Simulation summary

a free-standing (101) film of 7 cation layers cut from polar orthorhombic (Pca21) ZrO2, polar axis c, bare by HSE06 on r2SCAN+rVV10 geometries (remark: not checked against measurements; it may have no barrier to the lower form; only metastable; the k-mesh can miss a band edge) => surface ionization energy at the positive end of the polarization 5.71 eV, ionisation energy I of the surface with negative bound charge 7.27 eV, electron affinity (positive polarization face) 1.92 eV, electron affinity χ of the negatively poled surface 3.49 eV, calculated E_gap (counting any surface states) 3.8 eV
unsupported 6-cation-layer HfO2 (100) slab cleaved from the monoclinic P21/c phase, with 1 adsorbed HCl per face in a 27 Å² surface unit cell by one-shot HSE06 on r2SCAN+rVV10 orbitals and geometries (remark: not checked against measurements; sensitive to the arrangement of H; the k-mesh can miss a band edge) => IP (average of both sides) 9.04 eV, average electron affinity (EA) of the top and bottom surfaces 3.60 eV, calculated E_gap (counting any surface states) 5.4 eV